Computed values

Gd₂B₃C₂ [Cmmm], +0.75% [001] uniaxial strain by CHGNet 0.3.0 (machine-learned potential) → energy relative to the unstrained cell 0.301 meV/atom, uniaxial stress, positive in tension 1.094 GPa
Mo₃RuIrPt [Amm2], uniaxially strained by +2.4% along [001], zero transverse strain by DFT-r2SCAN → density of states within about 0.4 eV of the Fermi level 0.777 states/eV per atom, uniaxial stress, positive in tension 10.03 GPa